Simulation summary

- DyMnB4 (Pbam): r2SCAN largest spin moment within a sphere without 4f moments 2.20 μB
- Pr3OsO7 (Cmcm): r2SCAN largest spin moment within a sphere without 4f moments 1.33 μB, best other order less best altermagnet -3.1 meV per magnetic atom
- Co1 Nd1 Sb2 (P4/nmm): r2SCAN largest spin moment within a sphere without 4f moments 1.40 μB
- Sr2Pb2HoCu3O8 (P21/c): r²SCAN+U largest spin moment within a sphere without 4f moments 0.60 μB, best other order less best altermagnet -5.4 meV per magnetic atom